Calculated properties

HISS run on Fe₅CoPd₂Ni₂ in P4/mmm, tetragonal, (001)-plane biaxial strain: +2%, cell clamped out of plane finished: net magnetic moment μ = 2.04 μB/atom
WC run on Mg₃CuO₄ in Cmmm, orthorhombic finished: net magnetic moment μ = 0.12 μB/atom
HSE06 run on VCo in Pm3̄m, cubic, +3% uniaxial deformation along [111] finished: net magnetic moment μ = 1.01 μB/atom
PBEsol run on VZnGa in P6₃/mmc, hexagonal, 1.5 GPa finished: net magnetic moment μ = 0.34 μB/atom